| Crystal | Symmetry | Case | Theory | Remark | Result | measured |
|---|---|---|---|---|---|---|
| (1 0 0)-oriented MoSi$_{6}$W$_{2}$ surface | C2/m | 7.8 Å slab | RPBE | - | work function Φ 4.33 eV | - |
| (1 1 0)-oriented InMg surface | P4/mmm | 18.3 Å slab | DFT (PBEsol) | - | mean NN distance 3.147 Å; film thickness measured between the outermost atomic centers 16.06 Å; minimum atomic pair distance r$_{min}$ 3.147 Å | - |
| ordered W$_{0.5}$Mo$_{0.5}$Te$_{2}$ | Pm | 2D sheet, 2-layer slab | optB88-vdW | - | work function Φ 4.68 eV | - |
| C$_{3}$Hf$_{2}$Ta | P$\bar{3}$m1 | V$_\text{Hf}^{0}$, 24-atom supercell | AM05 | - | density of states within about 0.4 eV of the Fermi energy 0.283 states/eV per atom | - |
| (1 1 0)-oriented IrLaP surface | I4$_{1}$md | 4.4 Å slab | r2SCAN+D3(BJ)-ATM | - | work function Φ 2.83 eV | - |
| (1 1 1)-oriented beta1-trinickel silicide surface | - | 10.0 Å slab | DFT (PBEsol) | - | work function Φ 5.08 eV | - |
| Hg$_{3}$SeTe$_{2}$ | P3m1 | V$_\text{Te}^{0}$ (site 1 of 2), 24-atom supercell | DFT (PBEsol) | - | mean radial displacement of the defect's first coordination shell (positive outward) -0.486 Å; greatest distance moved by any host atom 1.132 Å | - |
| In$_{4}$PbTe$_{3}$ | I4/mcm | - | optB88-vdW | - | calculated E$_{LUMO}$ − E$_{HOMO}$ 0.000 eV | - |
| ZnSnSb2 | I-42d | (110) surface, 6.7 Å film | DFT (PBEsol) | - | work function Φ 4.72 eV | - |
| PbLi2Sn | Fm-3m | (110) surface, 5.0 Å film | HSE06 hybrid DFT | - | calculated E$_{gap}$ 0.00 eV | - |
| (0 0 1)-oriented η-AuSn$_{4}$ surface | Ccce | 10.0 Å slab | revPBE | - | density of states within about 0.2 eV of the Fermi energy 0.486 states/eV per atom | - |
| InNa$_{3}$ | Fm$\bar{3}$m | - | DFT (PBE) | - | bulk modulus K 14 GPa | - |
| ruthenium aluminide | R$\bar{3}$m | - | PW91 | - | density of states within about 0.4 eV of the Fermi energy 0.751 states/eV per atom | - |
| CHfNNb | P3m1 | V$_\text{N}^{0}$, 36-atom cell, chemical potentials of the pure elements | SevenNet-0 (machine-learned potential) | - | formation energy E$_{f}$ 2.14 eV | - |
| BaO$_{6}$PbTi$_{2}$ | I4mm | - | DFT (PBEsol) | - | largest normal-mode wavenumber at the simulation cell's Brillouin-zone center 783.6 cm⁻¹ | - |
| zinc | - | slab cut parallel to the (10$\bar{1}$0) plane, around 11 Å in thickness | DFT (PBEsol) | - | unit cell dimension a 2.586 Å; lattice parameter b 4.909 Å; mean NN distance 2.586 Å; thickness between the outermost atoms 9.331 Å | - |
| NaScNCl | R3m | - | DFT (PBEsol) | - | calculated E$_{gap}$ 3.41 eV | - |
| zinc-blende AlP | F-43m | - | optB88-vdW | - | V/N 20.8 Å3/atom | - |
| (1 1 0)-oriented AuGeSc surface | F$\bar{4}$3m | 8.9 Å slab | PBE+rVV10L | - | calculated E$_{gap}$ 0.00 eV | - |
| PbCl2-type barium chloride | - | - | PBE0@PBE | - | calculated E$_{gap}$ 7.10 eV | - |
| CoFeNi$_{2}$V$_{12}$ | Fm$\bar{3}$ | - | WC | doubtful: it includes the strain energy of another functional's geometry | excess enthalpy over a mechanical mixture of Pm$\bar{3}$ V$_{6}$CoNi and Pm$\bar{3}$ V$_{6}$FeNi -2.460 meV/atom | - |
| HfSnTe4 | P2/m | - | r2SCAN+D3(BJ) | - | mean separation ⟨d⟩ between tellurium and its 3 closest neighbors 2.923 Å | - |
| (1 1 0)-oriented B2 AuLu surface | Pm$\bar{3}$m | 9.8 Å slab | r2SCAN meta-GGA | doubtful | density of states within about 0.2 eV of the Fermi energy 0.651 states/eV per atom | - |
| (10$\bar{1}$0)-oriented NbReSi surface | P$\bar{6}$2m | 6.0 Å slab | DFT (PBE) | - | mean NN distance 2.531 Å; film thickness measured between the outermost atomic centers 4.355 Å; minimum atomic pair distance r$_{min}$ 2.372 Å | - |
| BiS$_{3}$Sb$_{3}$Te$_{3}$ | - | Mg$_\text{Sb}$ (site 2 of 3) in a sheet, 1/6 substitution | r2SCAN meta-GGA | - | unit cell dimension a 4.145 Å; lattice parameter b 7.177 Å; thickness between the outermost atoms 6.969 Å; average distance from the impurity site to the 6 nearest atoms 2.800 Å; relative variation of the area per atom -0.465 % | - |
| monoclinic LiO$_{2}$Y | - | - | HSE06@PBE | - | calculated E$_{gap}$ 5.88 eV | - |
| SnGe5Si2 | R3m | neutral Si-on-Ge antisite (site 4 of 5), 32-atom cell | TPSS | - | density of states within about 0.4 eV of the Fermi energy 0.077 states/eV per atom | - |
| Ba$_{2}$O$_{6}$PbSn | I4/m | - | DFT (PBE) | - | electron effective mass 0.33 mₑ | - |
| (0 1 0)-oriented ordered In$_{0.5}$Sc$_{0.25}$Al$_{0.25}$N surface | Cm | 8.6 Å slab | DFT (PBE) | - | electron affinity χ 3.77 eV | - |
| CGeSi$_{10}$ | Cm | - | DFT (PBE) | - | theoretical density 2.677 g/cm³; mean NN distance 2.219 Å; unit cell dimension a 16.39 Å; lattice parameter b 3.776 Å; lattice parameter c 7.529 Å; conventional-cell β 103.3 ° | - |
| (11$\bar{2}$0)-oriented CGe$_{3}$ surface | P3m1 | 7.2 Å slab | revPBE+D3(BJ) | doubtful: it includes the strain energy of another functional's geometry | surface formation energy 0.76 J/m² | - |
| θ-alumina | - | V$_\text{O}^{0}$ (site 1 of 3), 30-atom supercell | HSE06@PBE | - | calculated widest gap in the density of states around E$_{F}$ 4.365 eV; calculated E$_{LUMO}$ − E$_{HOMO}$ 4.365 eV | undoped Al2O3 (θ, C2/m): band gap 7.4 eV |